Computed values

* NaRuO$_{2}$F$_{2}$ [P-42$_{1}$c, #114]: r2SCAN meta-GGA crystal density 4.42 g/cm3, energy relative to competing phases 57 meV per atom, E$_{coh}$ per atom 4.34 eV per atom
* MnTi2GeO6 [P-1]: r2SCAN+U crystal density 4.55 g/cm3, energy relative to competing phases 41 meV per atom